Simulation summary

Q: What does DFT (r2SCAN) give for Zr3Ru2Au (P4/mmm)?
A: The imaginary dielectric function ε2 (interband only) at 3 eV is 14 and the imaginary dielectric function ε2 (interband only) at 5 eV is 11.

Task: estimate the DFT (r2SCAN) result for intermetallic Zn6Ga2Al (P-1, no. 2).
Answer: shear modulus of elasticity 20.7 GPa, elastic modulus (E) 57.1 GPa, Poisson's coefficient ν 0.38, ρ_calc 6.75 g/cm3, bulk modulus B 75.6 GPa and universal anisotropy factor AU 6.5

Q: What does r²SCAN+rVV10 give for the rubidium thallium tin iodide RbTlSnI4 (I4mm, no. 107)?
A: The closest Sn–I contact distance is 3.01 angstrom, the closest Tl–I contact distance is 3.24 angstrom and the closest Rb–I contact distance is 3.50 angstrom.

Task: estimate the DFT (r2SCAN) result for the strontium palladium copper arsenide Sr2PdCuAs2 (P-6m2, no. 187).
Answer: closest Cu–As contact distance 2.46 angstrom, closest Pd–As contact distance 2.46 angstrom and closest Sr–Pd contact distance 3.29 angstrom